DFT results

- Zr<sub>5</sub>Ge<sub>4</sub> (space group Pnma): r²SCAN mean Bader charge (Zr) 1.31 e, mean Bader charge (Ge) -1.64 e
- BaCaZnIn (space group F-43m): r²SCAN mean Bader charge (Ba) 1.04 e, mean Bader charge (Ca) 1.33 e, mean Bader charge (Zn) -0.92 e, mean Bader charge (In) -1.45 e